formula & system & theory & remark & ⁶⁷Zn quadrupole coupling C_Q (eQV_zz/h) [MHz] & EFG asymmetry parameter η \\
\hline
non-crystalline InGaZnO4 formed by cooling at 3 kelvin per picosecond & Zn atom (bonded to 4 O at 1.93 to 2.11 Å), no defects, quench #1 & r2SCAN & such values missed their lab check; a learned potential made the glass & 31.1 & 0.42 \\